## tetragonal Cr12Ga2Mg3Se24 (I-4m2)
r²SCAN results
electron mass (in the ab plane): 0.32 m_e
electron mass (along c): 0.47 m_e

## orthorhombic SnAl2La2 (Cmcm)
r²SCAN results
formation energy: -0.69 eV per atom

## hexagonal MoFeN2 (P6_3/mmc)
HSE results
calculated least direct gap: 1.53 eV

## cubic AlRuCoCr (F-43m)
r²SCAN results
shear modulus: 127 GPa
Young's modulus: 314 GPa
Poisson ratio: 0.24
density: 7.97 g/cm³
hydrostatic bulk modulus: 200 GPa
universal anisotropy index: 0.29

## tetragonal InPt7Ge2 (I4/mmm)
r²SCAN results
resistivity times mean free path along worst axis: 19.6 ×10⁻¹⁶ Ω m²

## tetragonal RhMgGe (P4/nmm)
r²SCAN results
plasma frequency: 4.66 eV
rms Fermi velocity: 5.97 ×10⁵ m/s
resistivity times mean free path: 14.1 ×10⁻¹⁶ Ω m²
lowest plasma frequency: 4.64 eV
highest plasma frequency: 4.67 eV
resistivity times mean free path along best axis: 14.0 ×10⁻¹⁶ Ω m²

## triclinic CoOs(NH3)6(SCN)6 (P-1)
r²SCAN+rVV10 results
mean Bader charge (Co): 1.31 e
mean Bader charge (Os): 0.87 e
mean Bader charge (C): 0.60 e
mean Bader charge (N): -1.24 e
mean Bader charge (H): 0.44 e
mean Bader charge (S): 0.19 e

## orthorhombic La4O3N (Cmmm)
r²SCAN results
states at the Fermi level: 0.38 per eV per atom

## triclinic Mn5FeP6O24 (P1)
r²SCAN+U results
mean Bader basin volume (Mn): 8.7 Å³
mean Bader basin volume (Fe): 7.5 Å³
mean Bader basin volume (P): 2.8 Å³
mean Bader basin volume (O): 15.0 Å³

## rhombohedral Sc3Li3SiS8 (R-3m)
r²SCAN results
electron mass (in the ab plane): 0.32 m_e
electron mass (along c): 2.2 m_e

## monoclinic SrGeV2O8 (C2/m)
r²SCAN results
field gradient Vzz (Sr): -9.55 ×10²¹ V/m²
field gradient's asymmetry (Sr): 0.44
quadrupole coupling size (Sr): 70.4 MHz
highest NQR line (Sr): 11.5 MHz
field gradient Vzz (Ge): -0.84 ×10²¹ V/m²
field gradient's asymmetry (Ge): 0.00

## orthorhombic TlLi (Cmce)
r²SCAN results
interband ε2 (0.5 eV): 110
interband ε2 (0.75 eV): 67
interband ε2 (1 eV): 55
interband ε2 (1.25 eV): 47
interband ε2 (1.5 eV): 33
interband ε2 (2 eV): 20

## monoclinic ScHo2Na3Te6 (C2/m)
r²SCAN+rVV10 shifted to the HSE06 gap results
refractive index at long wavelengths: 2.66
electronic permittivity: 7.05
refractive index at 589 nm: 3.05
birefringence at long wavelengths: 0.204
birefringence at 589 nm: 0.415
onset of direct absorption at 1 per μm: 2.41 eV

## orthorhombic VTl2LiO4 (Cmc2_1)
r²SCAN results
formation energy: -1.93 eV per atom

## ScPdPtGa (F-43m)
r²SCAN results
remark: metallic, and in good metals electrons carry most of the heat
bulk over shear modulus: 5.74
longitudinal sound speed: 4.20 km/s
transverse sound speed: 1.58 km/s
mean sound speed: 1.79 km/s
Debye temperature: 212 K
minimum lattice thermal conductivity: 0.65 W/(m K)

## monoclinic Ga2Pd6Mn (C2/m)
r²SCAN results
quadrupole coupling size (Ga): 6.66 MHz
highest NQR line (Ga): 3.36 MHz